Simulation summary

crystal & functional & remark & migration barrier of the pair of substitutional Si and a vacancy on Rh sites (along [1-10]) [eV] & migration barrier of the pair of substitutional Si and a vacancy on Rh sites (along [11-2]) [eV] \\
\hline
Si diffusion along the Σ3 (111)[1-10] symmetric tilt grain boundary in fcc Rh & PBEsol & the same calculation in r2SCAN missed its lab check & 1.27 & 1.27 \\